First-principles data

With GGA-PBEsol, we obtain for Mg2VO3 [#71] (+2% uniaxial strain parallel to [010]) a net moment of 0.0 μB per atom.

With r²SCAN, we obtain for YTlB2O6 [R-3] a mean electron mass of 0.80 electron masses.

With DFT-LDA, we obtain for Nb2W2CN2 [#1] (remark: doubtful: it includes the strain energy of another functional's geometry) an energy of formation of -0.8 eV per atom.

Calculations on trigonal Ge2Sb2Te5 (under +1.5% shear between [1-100] and [0001]) with BEEF-vdW (remark: doubtful: the k-mesh, or the interpolation on it, may be too coarse) yield a density of states within about 0.2 eV of the Fermi level of 0.130 states/eV per atom.

Calculations on Ba2SnBi5 [#107] with HISS yield a density of states within about 0.2 eV of the Fermi level of 0.372 states/eV per atom.

With r²SCAN+rVV10, we obtain for Mo2ZrSnS8 [#10] an energy of formation of -0.9 eV per atom.

Calculations on WIrCoCu [F-43m] with GGA-PBEsol yield a lowest optical phonon at the zone centre (negative if imaginary) of 150.3 cm⁻¹.

With GFN1-xTB (tight binding), we obtain for Ga5AlN6 [#25] an elastic Debye temperature of 467.0 K.

With optB86b-vdW, we obtain for CaSn2Te3 [P-3m1] an onset of strong absorption (10 per μm) of 1.438 eV, a reflectance at 589 nm of 57.92 %, a refractive index at 589 nm of 5.763, an extinction coefficient at 589 nm of 3.009, a refractive index at 193 nm of 1.064 and an extinction coefficient at 193 nm of 1.488.

Calculations on PdAgZnCd [#216] with HSE (remark: without LO-TO splitting) yield a top optical phonon of 158 cm⁻¹.

With GGA-PBEsol, we obtain for AgGaSO [#7] (50% unlike-species pairs, P1 ordering) a hole mass (harmonic mean over directions) of 1.251 m_e, a median energy of the optical transitions of 5.238 eV and an energy relative to the I212121 order of 14.01 meV/atom.

With MACE-MPA-0 (machine-learned potential), we obtain for LuZnSbO [#129] (remark: doubtful: it relaxed to a cell whose proportions differ from the given one's by over 8%) an elastic constant C44 of 2.47 GPa and a Poisson's ratio (Hill average) of 0.430.